Calculated properties

1. ordered In0.5Ga0.5O (R3m): PBE+D3 ΔEf -1.2 eV/atom
2. ordered Ta0.5Nb0.5Bi (Imm2): revTPSS (remark: doubtful: it includes the strain energy of another functional's geometry) ΔEf 0.4 eV/atom
3. Td-IrTaTe4: MACE-MPA-0+D3(BJ) (machine-learned potential) ΔEf -0.3 eV/atom
4. NaRb5Se3 (P-62m): PBE ΔEf -0.9 eV/atom
5. TiO (P-6m2): revPBE (remark: doubtful: it includes the strain energy of another functional's geometry) ΔEf -2.2 eV/atom [observed: TiO (cubic, Fm-3m): formation enthalpy = -519.7 kJ/mol, or -2.693 eV/atom (298 K)]
6. MgSnGe2N4 (Cm): LDA (remark: doubtful: it includes the strain energy of another functional's geometry) ΔEf -0.4 eV/atom
7. Sn2MoS6 (C2/m): rev-vdW-DF2 ΔEf -0.5 eV/atom
8. ordered PbS0.5Te0.5 (P3m1): PBE (remark: doubtful: it includes the strain energy of another functional's geometry) ΔEf -0.4 eV/atom
9. ScInCu2O4 (P312): PBEsol ΔEf -1.7 eV/atom
10. MnNa4SiF12 (R-3m): PBEsol ΔEf -2.8 eV/atom
11. NbYO4 (P-4m2): PBEsol ΔEf -3.1 eV/atom
12. CoPdLa4O8 (C2/m): r2SCAN (remark: doubtful: it includes the strain energy of another functional's geometry) ΔEf -2.8 eV/atom